DFT results

Ca$_{3}$Cu$_{7}$ZnAg in R$\bar{3}$m, #166 was studied in DFT-PBEsol, where its formation energy per atom equals -0.13 eV/atom.

The (001) surface of Rb2VSe5 in C2 (4.9 Å film) was studied in HISS (remark: not the ground state), where its calculated E$_{g}$ equals 2.65 eV.

Within PBEsol+DMFT, a neutral vanadium-on-Ta antisite defect (site 2 of 2) in Ta$_{4}$VN$_{5}$ in P$\bar{6}$m2, #187 (40-atom simulation cell) is found to have a largest local d moment surviving at long times in the paramagnet of 0.053 Bohr magnetons and a highest instantaneous on-site magnetic moment of the d electrons of 1.691 Bohr magnetons.

K$_{2}$VBr$_{6}$ (111) in Fm$\bar{3}$m, #225 (5.9 Å thick) was studied in DFT (r2SCAN) (remark: doubtful: the run may have ended in a false, metastable or unconverged electronic or spin state), where its electron work function equals 6.05 eV.

Within DFT-PBEsol, the (11-20) surface of CoPdCuSn in P3m1 (3.9 Å film) is found to have a magnetic moment per atom of 0.40 μB per atom.

Within DFT (r2SCAN), the (100) surface of Sc2Co2Zn in Immm (9.8 Å film) is found to have a γ$_{surf}$ of 1.83 J/m^2.

Rb$_{2}$OsCl$_{4}$Br$_{2}$ in I4/mmm, #139 was studied in mTASK, where its calculated E$_{g}$ equals 0.00 eV.

Sr$_{3}$Pd$_{2}$Sn$_{3}$ (010) in C2/m, #12 (9.3 Å thick) was studied in DFT-PBEsol, where its γ$_{surf}$ equals 0.99 J/m^2.